Calculated properties

Formula; Symmetry; System; Method; Remark; Result
Hf3GeO8; P-4m2; on the lattice of Hf3ZrO8; DFT-PBE; -; "average nearest-neighbor distance 2.031 Å; mean distance d_avg of the 4 nearest atoms from the Ge site 2.006 Å"
molybdenum(IV) selenide; -; 2D slab, in-plane ε_xx = ε_yy = +3%; DFT-PBEsol; -; "average nearest-neighbor distance 2.536 Å; thickness d from the bottommost to the topmost atom 3.261 Å; distance from selenium to the closest atom in its first coordination shell 2.536 Å; d_max from Se to its first coordination shell 2.536 Å"
NbCoAl2; P4/mmm; +2.25% shear strain between [110] and [001]; DFT-PBEsol; -; "average nearest-neighbor distance 2.688 Å; distance from aluminum to the closest atom in its first coordination shell 2.688 Å; d_max from Al to its first coordination shell 2.731 Å"
CoSb2Te4; -; 2D slab, in-plane ε_xx = ε_yy = +1.5%; DFT-PBE; -; "average nearest-neighbor distance 2.865 Å; thickness d from the bottommost to the topmost atom 10.30 Å; distance from antimony to the closest atom in its first coordination shell 2.977 Å; d_max from Sb to its first coordination shell 3.234 Å"
MnSe2; Pa-3; +3% biaxial strain in the (001) plane, other dimensions held; DFT-PBEsol; not the ground state; "average nearest-neighbor distance 2.420 Å; distance from selenium to the closest atom in its first coordination shell 2.420 Å; d_max from Se to its first coordination shell 2.616 Å"
Ni2Zr2Ge3Si; Pm; under +3.6% shear between [100] and [010]; DFT (LDA); -; "average nearest-neighbor distance 2.440 Å; distance from silicon to the closest atom in its first coordination shell 2.300 Å; d_max from Si to its first coordination shell 2.798 Å"
Sn3Ge3N8; Pm; (001) biaxial strain, ε_∥ = -3%, ε_⊥ = 0; DFT-PBEsol; -; "average nearest-neighbor distance 1.875 Å; distance from germanium to the closest atom in its first coordination shell 1.802 Å; d_max from Ge to its first coordination shell 1.874 Å"
HfSnO4; Pmn21; keeping the SnGeO4 lattice; DFT-PBEsol; -; "average nearest-neighbor distance 2.000 Å; mean distance d_avg of the 6 nearest atoms from the Hf site 2.013 Å"